With DFT-LDA, we obtain for the (11-20) surface of SiSn in P63mc (4.2 Å film, hydrogen-capped) an IP of 5.48 eV.